Simulation summary

BaScCuSe3 (P21/m), Br substituting for Se (next to 1 Cu and 2 Sc), 1 in 12 by r²SCAN+rVV10 → substitutional energy 0.49 eV
tetragonal intermetallic Pd2CuAl4 (P4/mmm, no. 123), substitutional Ge impurity at the Al site, 1 of 16 replaced by PBEsol → substitutional energy 0.82 eV